compound	symmetry	system	method	remark	result	measured
(110) tetragonal zircon BiVO<sub>4</sub> surface	I4<sub>1</sub>/amd	5.2 Å thick	HSE06	-	calculated minimum vertical band gap 4.654 eV	-
alpha-quartz SiO2	P3221	(0001) surface, 9.1 Å film	WC	-	E<sub>vac</sub> − E<sub>VBM</sub> 8.4 eV	SiO2 (amorphous): ionisation energy = 9.4 eV
Pb<sub>3</sub>Sn	-	slab model of the (0001) surface, ≈11 Å thick, Pb → Ge substitution at the outermost Pb sites	r2SCAN	-	electronic density of states near the Fermi level (within about 0.2 eV) 0.483 states/eV per atom	-
(110) zinc-blende FeN surface	F-43m	7.4 Å thick	RPBE	doubtful	electronic density of states near the Fermi level (within about 0.2 eV) 0.538 states/eV per atom	-
monoclinic GaAlO<sub>3</sub>	Cm	-	PBE	-	volume per atom 10 Å^3/atom	-
(110) tetragonal ordered Sc<sub>0.6</sub>In<sub>0.4</sub>N surface	I4/mmm	6.8 Å thick	vdW-DF-C09	-	E<sub>vac</sub> − E<sub>VBM</sub> 4.0 eV	-
C	-	As<sub>C</sub> in a sheet, substituted fraction x = 1/32	revPBE+D3(BJ)	-	net spin magnetisation per cell 1 μ_B; largest local magnetic moment (spin contribution) 0.057 μ_B	-
(100) tetragonal LaIrSi<sub>3</sub> surface	I4mm	6.4 Å thick	PBEsol	-	specific surface energy 1.4 J m-2	-
MgSn<sub>2</sub>GeO<sub>4</sub>	-	two-dimensional crystal	PBEsol	doubtful: the cell and its end members may not have kept one structure	mixing enthalpy ΔH<sub>mix</sub> with respect to MgSn<sub>3</sub>O<sub>4</sub> and MgGe<sub>3</sub>O<sub>4</sub> in the same 2D structure 4.080 meV atom⁻¹	-
(110) tetragonal ScHfCu<sub>2</sub> surface	P4/mmm	11.3 Å thick	r2SCAN	-	specific surface energy 1.6 J m-2	-
(11-20) rhombohedral LiNbS<sub>3</sub> surface	R3c	6.3 Å thick	LDA	doubtful: it includes the strain energy of another functional's geometry	specific surface energy 0.5 J m-2	-
Si2Se3S	C2	-	PET-OMat-S (machine-learned potential)	-	volume per atom 27 Å^3/atom	-